Simulation summary

1. Ba$_{2}$SbI [P4/mmm, tetragonal], +2.4% isotropic strain within the (001) plane: r²SCAN (remark: doubtful) N(E) within ~0.2 eV of E$_{F}$ 0.075 states/eV per atom
2. SnCdZnO$_{3}$ [P3m1, trigonal]: PBEsol ρ 6.294 g/cm^3, ⟨d$_{NN}$⟩ 2.104 Å, unit-cell edge length a 3.385 Å, lattice parameter c 18.32 Å, ⟨d⟩ from the Sn site to its 4 NNs 2.304 Å
3. GeBiInTe$_{4}$ [I$\bar{4}$m2, tetragonal]: PET-OMAD-S (machine-learned potential) (remark: without LO-TO splitting) top zone-centre optical mode 125 cm-1
4. Ge$_{2}$Sb$_{4}$SeTe$_{7}$ [Cm, monoclinic], under uniaxial strain of -0.8% in the [010] direction: r2SCAN+rVV10 unit-cell edge length a 28.03 Å, lattice constant b 4.181 Å, lattice parameter c 7.304 Å, ρ 6.252 g/cm^3, ⟨d$_{NN}$⟩ 2.939 Å, distance from tellurium to the closest atom in its first coordination shell 2.801 Å